First-principles data

r²SCAN+rVV10 run on glassy Nb2O5, reaction Nb-O + NH3 → Nb-NH2 + H-O of one molecule with one Nb-O bond, encounter complex before reaction at one 3.39 Å bond selected for a low-lying TS, attacked Nb centre with 5 O ligands, departing O linked to 2 Nb at 113° and 134° to that bond (remark: a learned potential made the glass; other bonds change too) finished: leaving-group distance d(Nb–O_lg) at the attacked Nb = 3.37 Å, Nb–N distance (attacked atom to the molecule's N) = 3.48 Å, r(N_mol···H_transferred) = 1.02 Å, leaving O–transferred H separation = 2.89 Å